r2SCAN+rVV10 run on bare Ru(0001), reaction HfCp(NMe2)3 → C11H22HfN3* + H* (by C-H scission; HfCp(NMe2)3 = (cyclopentadienyl)tris(dimethylamido)hafnium) at a full inhibitor layer of 2,2,6,6-tetramethyl-3,5-heptanedione (enol) (bound by Hthd → C11H19O2* + ½ H2; 1.9 per nm²), less one molecule per cell,, 1.57 nm² cell (remark: the inhibitors move aside, over an unknown barrier) finished: length of the reacting C–H bond in the transition-state structure = 1.50 angstrom, length of the reacting H–Ru bond in the transition-state structure = 1.67 angstrom, length of the reacting C–Ru bond in the transition-state structure = 2.06 angstrom
optB88-vdW//rev-vdW-DF2 run on surface reaction Hf(NH₂)I₄(ads) → Hf(HI)(NH)I₃(ads) on HfN(100) with Hf/N termination (remark: the same calculation in rev-vdW-DF2 missed its lab check; the program warned about an electronic state) finished: energy barrier for the surface reaction from the adsorbed initial state = 1.58 eV
PBEsol ΔSCF on r2SCAN+rVV10 geometries run on Si(100)-(2×1):H with H–Si–Si–H dimers, Cl atom (bonded to Hf; one of 4 alike) of intact adsorbed HfCl4, surface coverage 0.85 nm⁻² (remark: its lab check passed, but had no case like this) finished: binding energy Eb of the chlorine 2p3/2 level with respect to the vacuum level of the surface without adsorbates (calibrated to one measured line) = 204.34 eV
CCSD(T)//ωB97X-D3(BJ) run on gaseous ScOCl, name: chlorooxoscandium (remark: not checked against measurements) finished: IE_v = 10.40 eV, adiabatic ionization energy (AIE) = 9.78 eV, EA_v = 1.29 eV, adiabatic electron affinity EA_ad = 1.41 eV, anion vertical electron detachment energy (VEDE) = 1.45 eV
r2SCAN-D4//ωB97X-D3(BJ) run on gas-phase dissociation CH2CHO → CH2=C=O + H, parent molecule: vinoxy radical (remark: not checked against measurements) finished: 0 K bond dissociation energy = 1.58 eV
HSE06 on r2SCAN+rVV10 geometries run on Si substituting for Al at the 180° domain wall on (213̄0) in wurtzite AlN, kinked IDB* (one kink per 2½ cells) advancing by kink motion, -2% biaxial strain in the plane normal to the polar axis, defect charge +1, wall area per defect 81 Å² (remark: not checked against measurements; uncorrected for its images' field, which can attract the wall) finished: energy barrier for the domain wall to step through the defect in the easier direction = 1.835 eV, activation energy for the domain wall to step through the defect (harder direction) = 1.835 eV, ΔE_barrier for the DW to pass the defect, overall, easier direction = 1.835 eV, ΔE_barrier for the DW to pass the defect, overall, harder direction = 1.868 eV
GGA-PBEsol run on titanium solute at the Σ11[11̄0](113) symmetrical tilt grain boundary in face-centered cubic copper, A = 0.85 nm² per solute (remark: only its sign in r2SCAN was checked against measurements) finished: Rice-Wang strengthening energy per solute atom (positive = strengthening, negative = embrittling), solute left at its as-cleaved site = 0.67 eV
scalar-relativistic r2SCAN run on isolated neutral Na–V atom pair, positive sign corresponds to δ+ on V, lowest electronic state obtained finished: μ(R = 1.6 Å) = -0.52 D, μ(R = 1.8 Å) = -0.79 D, μ(R = 2 Å) = -1.70 D, μ(R = 2.2 Å) = -1.69 D, μ(R = 2.4 Å) = -1.71 D, μ(R = 2.6 Å) = -1.81 D
scalar-relativistic r2SCAN run on isolated neutral Na–Sb atom pair, lowest-energy electronic solution found, vs. two non-interacting atoms (remark: not checked against measurements) finished: interaction energy ΔE_int at 1.8 Å = 4.948 eV, interaction energy ΔE_int at 2 Å = 2.194 eV, interaction energy ΔE_int at 2.2 Å = 0.489 eV, interaction energy ΔE_int at 2.4 Å = -0.538 eV, interaction energy ΔE_int at 2.6 Å = -1.050 eV
DD-RSH-CAM run on zinc telluride ZnTe (F4̄3m), H incorporated on the Te sublattice (remark: this method missed its lab check on levels) finished: zero-phonon transition energy for hole capture by the q = -2 defect = 2.33 eV, relaxation energy for hole capture in charge state -2 = 0.57 eV, mean phonon energy ħω for hole capture at q = -2 = 17 meV, lower-bound Huang-Rhys factor for capture of a hole by the defect with charge -2 = 33.3, classical nonradiative hole-trapping barrier (defect charge -2 before capture) = 1.37 eV, PL band maximum ħω_max for radiative capture of a VBM hole in charge state -2 = 1.77 eV
ωB97M-V//r2SCAN+rVV10 run on amorphous HfO₂ surface bearing 6.7 OH groups per nm², H2 adsorbed on a full inhibitor layer of trimethoxy(propyl)silane (bound by Si(nPr)(OMe)3 + H* → SiC5H13O2* + CH4O; 2.5 per nm²), surface cell area 1.19 nm² (remark: r2SCAN+rVV10 missed its lab check on layers' densities and losses; one patch of a glass that a learned potential made; the reference surface relaxed to a lower form) finished: adsorption energy for molecular (undissociated) adsorption, negative if favorable = -0.06 eV
r2SCAN+rVV10 run on polar orthorhombic (Pca21) HfO2 with uncompensated vacancies on 1.56% of the O sites, stress-free, Hf32O63 cell, single domain, axis 1 the long one and 3 along the polarization as counted from fluorite (remark: not checked against measurements) finished: elastic modulus C44 = 99 GPa, elastic modulus C55 = 100 GPa, elastic modulus C66 = 142 GPa